{"compound": "GaAlN2", "space_group": "R3m", "system": "under uniaxial strain of -1% in the [1-100] direction", "method": "PBE", "ΔE vs. the undeformed cell [meV atom⁻¹]": 0.991, "uniaxial stress (tension positive) [GPa]": -2.885}
{"compound": "zinc-blende ZnS", "space_group": "F-43m", "system": "ε_biax = -3% in the (001) plane", "method": "Stillinger-Weber (force field)", "ΔE vs. the undeformed cell [meV atom⁻¹]": 13.10, "mean biaxial stress (tension positive) [GPa]": -4.125}